α-cristobalite SiO2(101) with 4.9 single silanols per nm², reaction O-Si(SiCl3)Cl2* + glycol → O-Si(SiCl3)Cl(OCH2CH2OH)* + HCl (co-reactant's ligand exchange; following O-H* + Si2Cl6 → O-Si(SiCl3)Cl2* + HCl; the grafted Si is bonded to one O of the surface; SiCl3 = trichlorosilyl), 1.63 nm² cell by transition-state theory on HSE06-D3(BJ)//r²SCAN+rVV10 with a CCSD(T) cluster correction (remark: r2SCAN+rVV10 missed its lab check on barriers; a higher saddle may lie on the way) → log10 of the rate constant of crossing the barrier in s⁻¹ (from the adsorbed state, 300 °C) 6.6, log10 of the rate constant of crossing the barrier in s⁻¹ (from the adsorbed state, 400 °C) 7.5